N on O's site in amorphous In-Ga-Zn oxide (In:Ga:Zn = 1:1:2), at an O site originally bonded to Ga at 1.83 Å, Zn at 1.95 Å, Zn at 1.97 Å, Zn at 2.05 Å | HSE06 (relaxed in HSE06) (remark: a learned potential made the glass; not checked against measurements, and a related check on crystals missed; the RPA puts such levels lower in energy; one site in one model) | transition level below conduction band (+1/-1): 1.43 eV
F_O defect in a-In-Ga-Zn-O with a cation ratio of In:Ga:Zn = 1:3:6, site: O, original neighbors: Zn 1.92 Å, Zn 1.97 Å, Ga 2.03 Å, In 2.23 Å | hybrid DFT (HSE06) (remark: a learned potential made the glass; not checked against measurements; one site in one model; the ion has left its site, so it's more like an interstitial near a neutral vacancy; a lower form of another sort isn't counted) | transition level below conduction band (+1/-1): -0.36 eV
N_O defect in a-In-Ga-Zn-O with a cation ratio of In:Ga:Zn = 2:1:1, threefold O site in the pristine host, with Ga at 1.84 Å, Zn at 1.86 Å and In at 2.14 Å | HISS (remark: a learned potential made the glass; not checked against measurements, and a related check on crystals missed; a single hole may be bound too weakly; one site in one model; includes a lasting rearrangement of the glass) | transition level below conduction band (+1/0): 0.41 eV | transition level above valence band (+1/0): 2.95 eV
interstitial O in amorphous In-Ga-Zn oxide (In:Ga:Zn = 5:1:3), mean over sites | DD-PBE0 (remark: a learned potential made the glass; not checked against measurements, and a related check on crystals missed) | transition level below conduction band (0/-2): 1.05 eV | transition level above valence band (0/-2): 1.83 eV
interstitial H in amorphous In-Ga oxide (In:Ga = 1:1), 180-atom sample no. 2 | HSE06 (relaxed in HSE06) (remark: a learned potential made the glass; not checked against measurements; the RPA puts such levels lower in energy) | transition level below conduction band (+1/-1, between each charge's most stable site, counting only the hydride at -1): -1.00 eV | transition level below conduction band (+1/-1, between each charge's most stable site): -0.82 eV
O interstitial in amorphous In-Ga-O (In:Ga = 3:1), at a site where it rests at charge 0 as a peroxide ion, with O bonded to In at 2.16 Å, In at 2.25 Å, In at 2.45 Å, and O bonded to Ga at 2.01 Å, In at 2.10 Å | HISS (remark: a learned potential made the glass; not checked against measurements, and a related check on crystals missed; a single hole may be bound too weakly; one site in one model; a lower form of another sort isn't counted) | transition level below conduction band (0/-1): 0.07 eV | transition level below conduction band (-1/-2): 1.88 eV | transition level above valence band (0/-1): 3.07 eV | transition level above valence band (-1/-2): 1.26 eV
interstitial O in amorphous In-Ga oxide (In:Ga = 1:2), at a site where it rests at charge 0 as a peroxide ion, with O bonded to Ga at 1.90 Å, Ga at 2.05 Å, and O bonded to Ga at 1.97 Å, Ga at 2.01 Å | DFT (r2SCAN) (remark: a learned potential made the glass; not checked against measurements, and a related check on crystals missed; the RPA puts such levels lower in energy; one site in one model; includes a lasting rearrangement of the glass) | transition level below conduction band (0/-2): 1.13 eV
interstitial O in amorphous In-Zn oxide (In:Zn = 2:1), at a site where it rests at charge 0 as a peroxide ion, with O bonded to Zn at 2.08 Å, In at 2.18 Å, In at 2.44 Å, and O bonded to In at 2.26 Å, In at 2.27 Å | hybrid DFT (HSE06) (remark: a learned potential made the glass; not checked against measurements, and a related check on crystals missed; the RPA puts such levels lower in energy; one site in one model; includes a lasting rearrangement of the glass) | transition level below conduction band (0/-2): 0.80 eV
an O vacancy in amorphous InGaZnO4 of low density (5.53 g/cm³), 168-atom sample no. 5 | DFT (r2SCAN) (remark: a learned potential made the glass; not checked against measurements; the RPA puts such levels lower in energy; corrected for the glass's own relaxation) | transition level below conduction band (+2/0, between each charge's most stable site): -0.22 eV
O_i in a-In-Ga-Zn-O (In:Ga:Zn = 3:1:2), incorporated as peroxide when the defect charge is 0, one O forming bonds of 2.15 and 2.17 Å to In, the other of 2.00 Å to Zn and 2.26 Å to In | hybrid DFT (HSE06) (remark: a learned potential made the glass; not checked against measurements, and a related check on crystals missed; the RPA puts such levels lower in energy; one site in one model) | transition level below conduction band (0/-2): 0.87 eV
N on O's site in amorphous In2O3, at an O site originally bonded to In at 2.10 Å, In at 2.18 Å, In at 2.21 Å, In at 2.22 Å | HISS (remark: a learned potential made the glass; not checked against measurements, and a related check on crystals missed; one site in one model) | transition level below conduction band (+1/-1): 0.53 eV | transition level above valence band (+1/-1): 2.32 eV
an O vacancy in amorphous Ga-Zn oxide (Ga:Zn = 2:1), 168-atom sample no. 8 | HISS (remark: a learned potential made the glass; not checked against measurements; corrected for the glass's own relaxation) | transition level below conduction band (+2/0, between each charge's most stable site): 0.82 eV